DFT results

## LiGaO2 [P4/mmm], (110) surface, 8.5 Å film
GGA-PBE results
surface energy: 0.18 J/m2

## Ag1 Cu2 Pt1(110) surface [Pmm2], film 8.8 angstroms in thickness
PET-MAD-S 1.6 (machine-learned potential) results
surface energy: 1.33 J/m2

## double perovskite LiLa2RuO6(010) surface, film 11.6 angstroms in thickness
optB88-vdW results
remark: not the ground state; doubtful: it includes the strain energy of another functional's geometry
surface energy: 1.48 J/m2

## Mg1 Se2 Zn1(11-20) surface [R3m], film 12.2 angstroms in thickness
LDA results
remark: doubtful: it includes the strain energy of another functional's geometry
surface energy: 0.52 J/m2